{"compound": "tetragonal TbRh2B2C", "space_group": "I4/mmm", "method": "r2SCAN meta-GGA", "reflectivity for light of wavelength 450 nm [%]": 52, "reflectivity for light of wavelength 550 nm [%]": 49, "reflectivity for light of wavelength 633 nm [%]": 49, "reflectivity for light of wavelength 650 nm [%]": 49}